{"compound": "hydroxylated monoclinic ZrO2(-111), with 4.5 bridging OH per nm²", "system": "H2O adsorbed on a full inhibitor layer of bis(dimethylamino)dimethylsilane (bound by SiMe2(NMe2)2 + H* → SiC4H12N* + C2H7N; 2.3 per nm²), 1.33 nm² cell", "method": "r2SCAN+rVV10", "d(O_ads–Zr_surf), shortest [Å]": 2.40, "d(H_ads–O_surf), shortest [Å]": 1.69, "maximum O-H bond elongation upon adsorption [%]": 4, "net molecular charge in the adsorbed state (Bader partitioning) [e]": -0.01}